Simulation summary

When MnMoO6Sn (P42nm) is calculated with r2SCAN+U, the average atomic basin volume of manganese from Bader analysis is 8.0 Å^3, the average atomic basin volume of tin from Bader analysis is 9.8 Å^3, the average atomic basin volume of molybdenum from Bader analysis is 9.4 Å^3 and the average atomic basin volume of oxygen from Bader analysis is 12.3 Å^3. We ran r2SCAN meta-GGA on Sc5SnGe2 (I4/mcm) and found that its average atomic basin volume of scandium from Bader analysis is 13.7 Å^3, its average atomic basin volume of tin from Bader analysis is 41.3 Å^3 and its average atomic basin volume of germanium from Bader analysis is 29.6 Å^3. We ran r2SCAN meta-GGA on B2Ir5NiSc2 (P4/mbm) and found that its average atomic basin volume of scandium from Bader analysis is 9.2 Å^3, its average atomic basin volume of nickel from Bader analysis is 10.3 Å^3, its average atomic basin volume of iridium from Bader analysis is 17.8 Å^3 and its average atomic basin volume of boron from Bader analysis is 6.4 Å^3. We ran r2SCAN+rVV10 on BaInTe2 (P21/c) and found that its average atomic basin volume of barium from Bader analysis is 29.9 Å^3, its average atomic basin volume of indium from Bader analysis is 28.6 Å^3 and its average atomic basin volume of tellurium from Bader analysis is 51.3 Å^3. We ran r2SCAN meta-GGA on G-phase Ge7Mg6Ni16 and found that its average atomic basin volume of magnesium from Bader analysis is 6.1 Å^3, its average atomic basin volume of nickel from Bader analysis is 14.3 Å^3 and its average atomic basin volume of germanium from Bader analysis is 15.5 Å^3. We ran r2SCAN meta-GGA on MnS5Zn4 (Cm) and found that its average atomic basin volume of zinc from Bader analysis is 13.2 Å^3, its average atomic basin volume of manganese from Bader analysis is 13.7 Å^3 and its average atomic basin volume of sulfur from Bader analysis is 26.7 Å^3. When Co2LaRu (R-3m) is calculated with r2SCAN meta-GGA, the average atomic basin volume of lanthanum from Bader analysis is 23.1 Å^3, the average atomic basin volume of cobalt from Bader analysis is 15.1 Å^3 and the average atomic basin volume of ruthenium from Bader analysis is 22.5 Å^3. We ran r2SCAN meta-GGA on Al4PtRhSr2 (Amm2) and found that its average atomic basin volume of strontium from Bader analysis is 20.5 Å^3, its average atomic basin volume of rhodium from Bader analysis is 36.9 Å^3, its average atomic basin volume of platinum from Bader analysis is 39.4 Å^3 and its average atomic basin volume of aluminum from Bader analysis is 15.2 Å^3. When type-II clathrate Ge is calculated with r2SCAN meta-GGA, the average atomic basin volume of germanium from Bader analysis is 24.3 Å^3. When BBe4 (P4/nmm) is calculated with r2SCAN meta-GGA, the average atomic basin volume of beryllium from Bader analysis is 3.4 Å^3 and the average atomic basin volume of boron from Bader analysis is 25.8 Å^3. When HNaO4SiZn (P212121) is calculated with r2SCAN meta-GGA, the average atomic basin volume of sodium from Bader analysis is 9.3 Å^3, the average atomic basin volume of zinc from Bader analysis is 11.0 Å^3, the average atomic basin volume of hydrogen from Bader analysis is 1.3 Å^3, the average atomic basin volume of silicon from Bader analysis is 2.8 Å^3 and the average atomic basin volume of oxygen from Bader analysis is 16.9 Å^3. We ran r2SCAN meta-GGA on Ge13Os4Sm3 (Pm-3n) and found that its average atomic basin volume of samarium from Bader analysis is 17.8 Å^3, its average atomic basin volume of osmium from Bader analysis is 20.3 Å^3 and its average atomic basin volume of germanium from Bader analysis is 18.4 Å^3.